DFT results

tetragonal (P42/nmc) ZrO2 with Be on 3.12% of the cation sites and compensating vacancies on 1.56% of the O sites, clamped to the polar phase's (111) plane at 0% biaxial strain, in its own lowest orientation, one quasi-random Zr31BeO63 cell | r2SCAN+rVV10 | Z*(Be), mean 2.04 e | Z*(Zr), mean 5.39 e | Z*(O), mean -2.68 e
Hf0.5Zr0.5O2:Be (Pca2₁, 3.12% cation-site substitution, 1.56% of O sites vacant for charge balance), (111) film at 0% biaxial strain, one quasi-random Zr16Hf15BeO63 cell | r2SCAN+rVV10 | Z*(Be), mean 1.97 e | Z*(Hf), mean 5.22 e | Z*(Zr), mean 5.29 e | Z*(O), mean -2.62 e
Be-doped tetragonal (P42/nmc) HfO2 with Be on 3.12% of cation sites and compensating vacancies on 1.56% of O sites, clamped to the polar phase's (111) plane at +2% biaxial strain, in its own lowest orientation, one quasi-random Hf31BeO63 cell | r2SCAN+rVV10 (remark: the tetragonal cell is distorted, and is tetragonal only on average) | Z*(Be), mean 2.02 e | Z*(Hf), mean 5.15 e | Z*(O), mean -2.57 e